First-principles data

amorphous Si₃N₄ surface terminated with 4.3 NH₂ and 4.3 NH per nm², etch step (*N)2SiF2 + HF(g) + NH3(g) → (*N)SiF3 + *NH + NH3(g) (HF breaking the Si-N back bond, with NH3 as the proton's relay; once the site has reacted with 1 HF), cleavage of the 1.71 Å bond of the Si initially coordinated by F at 1.59 and 1.60 Å and N at 1.71 and 1.73 Å, cell area 1.16 nm²
functional: r2SCAN+rVV10
remark: not checked against measurements; a better way to the gas may need less; its edge-sharing tetrahedra may be unusually reactive; one patch of a glass that a learned potential made; one site of one small amorphous model; the surface is metastable, as it has a lower form
desorption energy of the gaseous product: 0.31 eV

OH-terminated α-Al₂O₃(0001) with a bridging-OH coverage of 15.3 per nm², reaction O-H* + CoCp(CO)2 → O-Co(CO)2* + CpH (first ligand exchange), 1.37 nm² surface cell
functional: ωB97M-V//r2SCAN+rVV10
remark: not checked against measurements; includes a rearrangement after desorption; other bonds change too
desorption energy of the gaseous product: -1.09 eV

α-cristobalite SiO2(101) with 4.9 single silanols per nm², reaction O-SiMe3* + Zr(NMe2)4 → O-Zr(NMe2)3* + SiMe3(NMe2) (inhibitor's displacement; following O-H* + SiMe3(NMe2) → O-SiMe3* + HNMe2; the grafted Si is bonded to one O of the surface), 1.63 nm² cell
functional: HSE06-D3(BJ)//r2SCAN+rVV10
remark: not checked against measurements; includes a rearrangement after desorption; other bonds change too
desorption energy of the gaseous product: -0.67 eV